Simulation summary

| Formula | Symmetry | Case | Functional | Remark | Result | observed |
|---|---|---|---|---|---|---|
| Nb3MoO8 | C222 | +1.5% uniaxial strain along [001], other dimensions held | PBEsol | - | density of states within about 0.4 eV of the Fermi energy 0.164 states/eV per atom; E_strained − E_unstrained 2.739 meV/atom; stress along the uniaxial loading direction (positive for tension) 5.615 GPa | - |
| hexagonal close-packed Ni | - | spins alternating (0001) planes | PBE | doubtful: the average over energy may be far from the value at the Fermi level itself, and can even change the other way | density of states within about 0.4 eV of the Fermi energy 2.213 states/eV per atom | - |
| monoclinic ZrTiSi₄ | #12 | -0.5% biaxial strain in the (010) plane | r²SCAN | - | density of states within about 0.4 eV of the Fermi energy 0.278 states/eV per atom; E_strained − E_unstrained 0.681 meV/atom; average in-plane stress (tensile positive) -1.268 GPa | - |
| Pt4Ga7Al | Amm2 | - | PBEsol | - | density of states within about 0.4 eV of the Fermi energy 0.394 states/eV per atom | - |
| monoclinic WHf₂MoS₅Se₃ | #6 | - | r²SCAN | - | density of states within about 0.4 eV of the Fermi energy 0.465 states/eV per atom | - |
| trigonal W₃NbS₄Te₄ | #156 | - | r2SCAN+D3(BJ) | doubtful | density of states within about 0.4 eV of the Fermi energy 0.234 states/eV per atom | - |
| orthorhombic RuCo₂PtSi₈ | #47 | - | PBEsol | - | density of states within about 0.4 eV of the Fermi energy 0.338 states/eV per atom | - |
| monoclinic Al₃B₅As₈ | #6 | at 3 GPa | PBE+D3(BJ) | - | density of states within about 0.4 eV of the Fermi energy 0.226 states/eV per atom | - |
| trigonal Ti₈Al₄CN₃ | #164 | -2% biaxial strain in the (0001) plane | PBEsol | - | density of states within about 0.4 eV of the Fermi energy 0.434 states/eV per atom; E_strained − E_unstrained 11.45 meV/atom; average in-plane stress (tensile positive) -7.376 GPa | - |
| Co3PtNi4Si4 | Pm | - | PBE | doubtful | density of states within about 0.4 eV of the Fermi energy 0.623 states/eV per atom | - |
| tetragonal Sr₂FeOsO₆ | #123 | P4/mmm order with 33% unlike pairs | r²SCAN | doubtful | density of states within about 0.4 eV of the Fermi energy 0.337 states/eV per atom; maximum atom-resolved spin moment 3.833 Bohr magnetons | - |
| Pb2Si6C5Ge3 | P3m1 | - | PBEsol | doubtful: the average over energy may be far from the value at the Fermi level itself, and can even change the other way | density of states within about 0.4 eV of the Fermi energy 0.264 states/eV per atom | - |
| orthorhombic InAu₃O₂ | #51 | - | TPSS | - | density of states within about 0.4 eV of the Fermi energy 0.188 states/eV per atom | - |
| hexagonal TaMo₂N₃ | #194 | - | PBEsol | - | density of states within about 0.4 eV of the Fermi energy 0.415 states/eV per atom; total-energy difference E − E(ordered P6̄m2) 0.969 meV/atom | - |
| Hf3Zr3Al6C10 | P3m1 | +4.5% biaxial strain in the (11-20) plane | r²SCAN | - | density of states within about 0.4 eV of the Fermi energy 0.089 states/eV per atom; average in-plane stress (tensile positive) 17.61 GPa | - |
| orthorhombic Fe₆Co₅Ni | #47 | +0.8% uniaxial strain along [010] | PBE | - | density of states within about 0.4 eV of the Fermi energy 0.842 states/eV per atom; spin polarisation of the electronic states near the Fermi level -62.59 %; maximum atom-resolved spin moment 2.808 Bohr magnetons; E_strained − E_unstrained 0.293 meV/atom; stress along the uniaxial loading direction (positive for tension) 0.915 GPa | - |
| monoclinic Ni₇AuIn₄ | #10 | +4.5% shear strain between [100] and [010] | r²SCAN | - | density of states within about 0.4 eV of the Fermi energy 0.663 states/eV per atom; E_strained − E_unstrained 3.318 meV/atom; shear stress σ_s 1.572 GPa | - |
| Ti4V3MoN4 | Pmm2 | +3% biaxial strain in the (010) plane, other dimensions held | LDA | - | density of states within about 0.4 eV of the Fermi energy 0.753 states/eV per atom | - |
| tetragonal CoNiSi₄ | #129 | - | WC | - | density of states within about 0.4 eV of the Fermi energy 0.213 states/eV per atom | - |
| monoclinic TaW₅N₆ | #6 | - | SCAN | - | density of states within about 0.4 eV of the Fermi energy 0.433 states/eV per atom | - |
| trigonal Ru₂PtAg | #156 | at 8 GPa | SCAN | - | density of states within about 0.4 eV of the Fermi energy 0.629 states/eV per atom | - |
| trigonal Ti₂Ta₃Nb₃C₄ | #156 | -0.5% uniaxial strain along [0001] | SCAN | - | density of states within about 0.4 eV of the Fermi energy 0.515 states/eV per atom | - |
| orthorhombic Mo₃VS₈ | #44 | +1.5% uniaxial strain along [001] | r2SCAN+rVV10 | - | density of states within about 0.4 eV of the Fermi energy 0.228 states/eV per atom | - |
| rhombohedral FePd | #166 | spins alternating (11-20) planes | r²SCAN | - | density of states within about 0.4 eV of the Fermi energy 0.972 states/eV per atom; maximum atom-resolved spin moment 3.180 Bohr magnetons | FePd (CuAuI type, P4/mmm): ordered moment 2.85 μB (for Fe) |
| Hf6CN5 | P-3m1 | +1% uniaxial strain along [1-100] | r²SCAN | - | density of states within about 0.4 eV of the Fermi energy 0.264 states/eV per atom; E_strained − E_unstrained 1.325 meV/atom; stress along the uniaxial loading direction (positive for tension) 3.909 GPa | - |
| trigonal TaNbCo₄ | #164 | +2% biaxial strain in the (0001) plane | PW91 | - | density of states within about 0.4 eV of the Fermi energy 1.480 states/eV per atom; spin polarisation of the electronic states near the Fermi level -10.42 %; maximum atom-resolved spin moment 1.065 Bohr magnetons | - |
| trigonal Ni₄Cu₅Sn₃ | #156 | - | PW91 | - | density of states within about 0.4 eV of the Fermi energy 0.456 states/eV per atom | - |
| orthorhombic Fe₃CoNi₈ | #47 | -0.75% biaxial strain in the (100) plane | PBEsol | - | density of states within about 0.4 eV of the Fermi energy 0.838 states/eV per atom; spin polarisation of the electronic states near the Fermi level -53.89 %; maximum atom-resolved spin moment 2.794 Bohr magnetons; E_strained − E_unstrained 1.093 meV/atom; average in-plane stress (tensile positive) -2.255 GPa | - |
| CuZnCr4O8 | I-4m2 | +3.6% biaxial strain in the (100) plane, other dimensions held | PBEsol | - | density of states within about 0.4 eV of the Fermi energy 0.372 states/eV per atom; spin polarisation of the electronic states near the Fermi level -9.99 %; maximum atom-resolved spin moment 2.257 Bohr magnetons; E_strained − E_unstrained 30.01 meV/atom | - |
| monoclinic ZrMoSi₄ | #3 | -1.6% uniaxial strain along [001] | revTPSS | - | density of states within about 0.4 eV of the Fermi energy 0.314 states/eV per atom | - |
| orthorhombic Mo₃ReS₈ | #44 | - | rev-vdW-DF2 | - | density of states within about 0.4 eV of the Fermi energy 0.246 states/eV per atom | - |
| Fe3Al3Te4O4 | R3m | - | PBE | - | density of states within about 0.4 eV of the Fermi energy 0.479 states/eV per atom; spin polarisation of the electronic states near the Fermi level -34.08 %; maximum atom-resolved spin moment 3.041 Bohr magnetons | - |